DFT results

| compound | symmetry | system | functional | result |
|---|---|---|---|---|
| rhombohedral Bi3ScS6 (11-20) surface | R-3 | top layer Bi, then S | r2SCAN+rVV10 | Δz of surface Bi (positive away from the slab center) -0.25 Å |
| CaW2O6 | Pmn21 | (010) surface, ending in 2 O over Ca | r2SCAN | Δz of surface O (positive away from the slab center) -0.03 Å |
| tetragonal PuIr2Si2 (100) surface | P4/nmm | top layer PuIr2Si2, then PuIr2Si2 | r2SCAN | Δz of surface Pu (positive away from the slab center) -0.05 Å; Δz of surface Si (positive away from the slab center) 0.07 Å |
| BaZn(CO3)2 | R-3 | (10-14) surface, ending in O over O and CO | r2SCAN | Δz of surface O (positive away from the slab center) -0.13 Å |
| trigonal Sr2CaO3 (10-12) surface | P-3m1 | top layer Sr2CaO3, then Sr2CaO3 | r2SCAN | Δz of surface O (positive away from the slab center) -0.08 Å; Δz of surface Sr (positive away from the slab center) 0.03 Å; Δz of surface Ca (positive away from the slab center) -0.15 Å |
| WN2 | Fd-3m | (311) surface, ending in half a plane of N over W | r2SCAN | Δz of surface N (positive away from the slab center) -3.33 Å |
| monoclinic FeCr2Se4 (110) surface | C2/m | top layer Se, then Cr | r2SCAN | Δz of surface Se (positive away from the slab center) 0.00 Å |
| orthorhombic CuHg2InS4 (110) surface | Pmn2_1 | top layer CuS, then HgS | r2SCAN | Δz of surface S (positive away from the slab center) 0.05 Å; Δz of surface Cu (positive away from the slab center) -0.66 Å |
| hexagonal Tl3AsO4 (11-20) surface | P6_3 | top layer Tl, then TlO | r2SCAN | Δz of surface Tl (positive away from the slab center) -0.11 Å |
| rhombohedral GeP3 (10-14) surface | R-3m | top layer 2 P, then P | r2SCAN | Δz of surface P (positive away from the slab center) -0.15 Å |
| UOsB4 | Cmmm | (110) surface, ending in 2 B over U | r2SCAN | Δz of surface B (positive away from the slab center) -0.11 Å |
| tetragonal Sc2RuAg3 (101) surface | P4/mmm | top layer ScAg, then RuAg | r2SCAN | Δz of surface Ag (positive away from the slab center) -0.01 Å; Δz of surface Sc (positive away from the slab center) 0.01 Å |
| orthorhombic SrNi2Si (001) surface | Pmmn | top layer Sr, then Ni2Si | r2SCAN | Δz of surface Sr (positive away from the slab center) -0.13 Å |
| δ-Ni2Al3 (0001) surface | - | top layer Al, then Ni | r2SCAN | Δz of surface Al (positive away from the slab center) -0.05 Å |
| B2 YCd (110) surface | Pm-3m | top layer YCd, then YCd | r2SCAN | Δz of surface Cd (positive away from the slab center) -0.06 Å; Δz of surface Y (positive away from the slab center) -0.01 Å |
| hexagonal Zr2Fe3Ge (0001) surface | P6_3/mmc | top layer a half layer of Ge, then Zr | r2SCAN | Δz of surface Ge (positive away from the slab center) -0.01 Å |